Computed values

Task: estimate the optB88-vdW//rev-vdW-DF2 result for atomic silicon adsorbed on CoAl(110) exposing both Al and Co atoms (remark: the same calculation in rev-vdW-DF2 missed its lab check).
Answer: E<sub>f</sub> (vs. SiH<sub>4</sub>(g), H<sub>2</sub>(g)) -0.63 eV

Q: What does HSE06 at r²SCAN's lattice give for a pair made of hydrogen in an interstitial position and phosphorus incorporated on the silicon sublattice in β-silicon nitride (P6<sub>3</sub>/m) (charge 0, Cs symmetry, local vibrational mode: the 2nd highest of 3) (remark: may lie within the host's longitudinal optical band)?
A: The mode frequency (harmonic) is 1164 cm⁻¹.